| Compound | Space group | Case | Functional | Remark | Result |
|---|---|---|---|---|---|
| zirconium monosilicide | Fm-3m, no. 225 | - | WC | - | density of states within about 0.2 eV of the Fermi level 0.255 states/eV per atom; mean Fermi velocity 4.372 10⁵ m/s |
| AuPt | Pmmn, no. 59 | - | HSE12s | - | density of states within about 0.2 eV of the Fermi level 0.564 states/eV per atom; mean Fermi velocity 5.450 10⁵ m/s |
| ScYPt2 | P4/mmm, no. 123 | - | DFT-r2SCAN | - | density of states within about 0.2 eV of the Fermi level 0.548 states/eV per atom; mean Fermi velocity 6.969 10⁵ m/s; Drude plasma energy (mean over directions) 6.662 eV; Drude plasma energy (in the basal plane) 6.695 eV; Drude plasma energy (along c) 6.597 eV; resistivity times mean free path, ρλ (mean over directions) 8.954 10⁻¹⁶ Ω m² |
| PdRh2Zn | I-4m2, no. 119 | - | DFT-r2SCAN | - | density of states within about 0.2 eV of the Fermi level 0.986 states/eV per atom; mean Fermi velocity 2.334 10⁵ m/s; Drude plasma energy (along c) 2.547 eV; resistivity times mean free path, ρλ (mean over directions) 12.53 10⁻¹⁶ Ω m²; resistivity times mean free path, ρλ (in the basal plane) 10.28 10⁻¹⁶ Ω m² |
| Ca2NiAuIn4 | Amm2, no. 38 | - | DFT (LDA) | - | density of states within about 0.2 eV of the Fermi level 0.408 states/eV per atom |
| Zr2AuZn | P4mm, no. 99 | - | DFT-r2SCAN | - | density of states within about 0.2 eV of the Fermi level 0.349 states/eV per atom; mean Fermi velocity 5.183 10⁵ m/s; Drude plasma energy (mean over directions) 3.759 eV; Drude plasma energy (in the basal plane) 4.327 eV; Drude plasma energy (along c) 2.223 eV; resistivity times mean free path, ρλ (mean over directions) 19.94 10⁻¹⁶ Ω m² |
| Gd3GaO | Pm-3m | -2.4% uniaxial strain along [001] | DFT-r2SCAN | not the ground state | density of states within about 0.2 eV of the Fermi level 0.544 states/eV per atom; spin polarisation near the Fermi level 22.60 %; largest spin moment on one atom 7.115 μB; energy relative to the unstrained cell 4.273 meV/atom; uniaxial stress, positive in tension -2.911 GPa |
| Ti2ZnGe3 | Amm2 | -1% biaxial strain in the (100) plane | DFT-PBEsol | - | density of states within about 0.2 eV of the Fermi level 0.500 states/eV per atom; energy relative to the unstrained cell 1.952 meV/atom; mean in-plane stress, positive in tension -2.123 GPa |
| CaCrMnP2 | I-4m2, no. 119 | biaxially strained by -3% in the (100) plane | vdW-DF2 | - | density of states within about 0.2 eV of the Fermi level 0.489 states/eV per atom; spin polarisation near the Fermi level 7.88 %; largest spin moment on one atom 1.662 μB |
| PtCoSi2 | P21, no. 4 | - | DFT-r2SCAN | - | density of states within about 0.2 eV of the Fermi level 0.367 states/eV per atom |
| Fe3Ni4Ge | P4/mmm | at 8 GPa | DFT-PBEsol | - | density of states within about 0.2 eV of the Fermi level 0.749 states/eV per atom; spin polarisation near the Fermi level -34.36 %; largest spin moment on one atom 2.517 μB |
| Ti2WIn | P4/mmm, no. 123 | +3% [110] uniaxial strain | TM | - | density of states within about 0.2 eV of the Fermi level 0.614 states/eV per atom; mean Fermi velocity 3.481 10⁵ m/s; energy relative to the unstrained cell 9.792 meV/atom; uniaxial stress, positive in tension 6.394 GPa |